Q: What does DFT (PBEsol) give for Mg4CdHgSe6 [P1]?
A: The ΔH$_{mix}$ relative to Mg$_{2}$CdSe$_{3}$ (Cc) and Mg$_{2}$HgSe$_{3}$ (Cc) is 0.124 meV per atom.